Formula & Space group & Functional & Remark & Energy relative to the composition-weighted average of LaFeO3 and BiFeO3 in their R-3c forms [meV atom⁻¹] \\
\hline
LaBiFe2O6 & R32, No. 155 & BEEF-vdW & doubtful: the cell and its end members may not have kept one structure & -1.906 \\